DFT results

PBEsol predicts that TaCoRh (C2/m) (-1% biaxial strain in the (001) plane) has an atomic volume of 13.4 A^3/atom.

LDA predicts that LaCuPt2Zn2 (Cccm) has a mean density of states in a window of roughly ±0.4 eV centred on EF of 0.434 states/eV per atom.